DFT results

Compound & Space group & Theory & Remark & Formation energy per atom [eV/atom] \\
\hline
SrMg$_3$Cd$_2$ & No. 191 & PBEsol & - & -0.18 \\
Lu$_2$ZrN$_2$ & No. 166 & rVV10 & - & -1.43 \\
Sr$_2$Mn$_4$PbGe$_3$ & No. 38 & LDA & doubtful: it includes the strain energy of another functional's geometry & -0.13 \\
TaW$_2$VP$_4$ & No. 5 & SevenNet-0 (machine-learned potential) & - & -0.63 \\
copper aluminum sulfide & No. 84 & optB88-vdW & - & -0.88 \\
ZrGaAl & Pmma & HSE06 & - & -0.52 \\
SrMgAu$_2$Ge$_2$ & No. 164 & HSE06 & doubtful: it includes the strain energy of another functional's geometry & -0.50 \\
ZrHf$_2$S$_2$Se$_4$ & No. 164 & r²SCAN+rVV10 & - & -1.66 \\
NaLi$_2$AgI$_4$ & No. 121 & r²SCAN+D4 & - & -1.28 \\
Cs3RbAu2P2 & Pm & r²SCAN+SOC & - & -0.58 \\
Ta$_3$Pt$_4$ & No. 139 & optB86b-vdW & doubtful: it includes the strain energy of another functional's geometry & -0.67 \\
KLiTe & No. 129 & rSCAN & - & -1.24 \\
double perovskite strontium aluminum tantalate & No. 225 & RPA@r²SCAN & - & -3.39 \\
delafossite ScCuO$_2$ & No. 166 & PBEsol & - & -2.44 \\
ordered AlP$_{0.5}$Sb$_{0.5}$ & No. 160 & LDA & - & -0.34 \\
Sn$_4$HgSeTe$_4$ & No. 160 & HSE06 & - & -0.24 \\
In$_2$Al$_5$As$_6$Sb & No. 160 & PBEsol & - & -0.29 \\
HfZr2Ga3Al6 & Fmmm & MS-PBEl & doubtful: the cell isn't fully relaxed & -0.50 \\
InSnTe$_3$ & No. 162 & SCAN & doubtful: it includes the strain energy of another functional's geometry & -0.20 \\
Ti$_4$ZnAlN$_2$ & No. 187 & LDA & - & -1.46 \\
BaPt$_3$Ag$_2$ & No. 191 & OFR2 & - & -0.44 \\
K$_2$MnCl$_5$Br & No. 107 & HSE06 & - & -1.46 \\
RbBaHgBi & No. 216 & r2SCAN & - & -0.73 \\
Sr$_2$PbSiCl$_2$ & No. 15 & r2SCAN & - & -1.43 \\